Simulation summary

When tetragonal ordered ZnS₀.₅Se₀.₅ (P4̄m2, No. 115) is calculated with LDA, the calculated minimum vertical band gap is 1.417 eV.
When rhombohedral ScYO₃ (R3̄c, No. 167) is calculated with PW91, the calculated minimum vertical band gap is 3.421 eV.
We ran CHGNet 0.3.0 (machine-learned potential) on L12 Pt₃Zn and found that its aggregate compressional wave velocity VP is 3.730 km/s, its transverse wave speed cT in a polycrystalline solid is 1.272 km/s and its elastic Debye temperature θD is 173.8 K.
We ran rev-vdW-DF2 on hexagonal ordered W₀.₂₅Mo₀.₇₅S₂ (P6̄m2, No. 187) and found that its lowest ω_opt(Γ) (< 0 if imaginary) is 21.08 cm-1.